Calculated properties

Compound  Space group  System  Method  Remark  Result
diamond cubic Si  Fd-3m  S on Si's site next to interstitial C, charge +1, spin 1/2, about Cs symmetry, nucleus: Si with 1 S at 2.26 Å and 3 Si at 2.32 to 2.38 Å, 3.25 Å from the atom with the most spin, mean of 2 alike  r²SCAN on HSE06 geometries  -  net spin on the atom (in its Voronoi cell) 0.031 electrons
sinoite (Si2N2O)  -  C_N defect, charge 0, spin 1/2, about C1 symmetry, nucleus: Si with 1 O at 1.62 Å, 2 N at 1.72 to 1.73 Å and 1 C at 1.81 Å, 1.81 Å from the atom with the most spin  HSE06 hybrid DFT  -  net spin on the atom (in its Voronoi cell) 0.015 electrons; net s spin on the atom (in its PAW sphere) -0.004 electrons; net p spin on the atom (in its PAW sphere) -0.005 electrons; net d spin on the atom (in its PAW sphere) 0.007 electrons
InGaZnO4  P2/m  Al_Ga–F_i complex, Ga and Zn ordered in rows, charge 0, spin 1/2, about C1 symmetry, nucleus: In with 6 O at 2.14 to 2.25 Å, 4.94 Å from the atom with the most spin  PBEsol on HSE06 geometries  -  net spin on the atom (in its Voronoi cell) 0.000 electrons
4H-SiC  -  C_Si–V_Si complex, 4H polytype, charge -2, spin 1, on the hexagonal site of Si and the quasi-cubic site of Si, about C1 symmetry, nucleus: Si with 4 C at 1.83 to 1.93 Å, 3.53 Å from the atom with the most spin  PBEsol on HSE06 geometries  -  net spin on the atom (in its Voronoi cell) 0.012 electrons
m-HfO2  -  In_Hf defect, charge +1, spin 1, about C1 symmetry, nucleus: In with 7 O at 2.08 to 2.50 Å, part of the defect, 2.21 Å from the atom with the most spin  r²SCAN on HSE06 geometries  a lower, rearranged state exists  net spin on the atom (in its Voronoi cell) -0.003 electrons
α-quartz SiO2  P3_221  Be_Si defect, charge -1, spin 1/2, about C1 symmetry, nucleus: O with 1 Si at 1.61 Å and 1 Be at 1.65 Å, with the most spin  r²SCAN on HSE06 geometries  -  net spin on the atom (in its Voronoi cell) 0.477 electrons
rutile TiO2  P42/mnm  interstitial H, charge 0, spin 1/2, about C1 symmetry, nucleus: Ti with 6 O at 1.88 to 2.02 Å, 2.83 Å from the atom with the most spin  PBEsol on HSE06 geometries  -  net spin on the atom (in its Voronoi cell) 0.155 electrons
zinc-blende SiGe  -  V_Ge defect, an ordered alloy, charge -3, spin 1/2, about C2v symmetry, nucleus: Si with 4 Ge at 2.40 to 2.43 Å, 4.32 Å from the atom with the most spin, mean of 4 alike  PBEsol on HSE06 geometries  a lower, rearranged state exists; the state is in doubt  net spin on the atom (in its Voronoi cell) 0.017 electrons